r²SCAN run on crystalline InGaZnO4 (R3m) at a substitutional V doping level of 1.4×10²¹/cm³ (In-site fraction 11.1%), crystal with separate Ga and Zn layers, neutral dopants in a periodic supercell, undoped r2SCAN lattice parameters, Cs site symmetry, without SOC (remark: not checked against measurements; another form is close in energy, and other methods may prefer it; the relaxation didn't fully converge) finished: mean energy of the third-lowest majority-spin V d level in the conduction band (above the valence band edge) = 5.33 eV, bottom of the third-lowest majority-spin V d level in the conduction band (above the valence band edge) = 4.89 eV, top of the third-lowest majority-spin V d level in the conduction band (above the valence band edge) = 5.59 eV, filling of the third-lowest majority-spin V d level in the conduction band = 0.0 %, share on V of the third-lowest majority-spin V d level in the conduction band = 43 %
r2SCAN+rVV10 on rev-vdW-DF2 geometries run on bare Ru(10-10), ordered monolayer of the phosphonic acid C4H11O3P (R-PO(OH)2 → RPO3H* + ½ H2, R = butyl), 4.36 molecules per nm², 1 per cell (remark: not checked against measurements) finished: reaction energy per molecule (from the uncoated surface and the gas, negative if favourable) = -2.85 eV, work function of the uncoated surface = 4.84 eV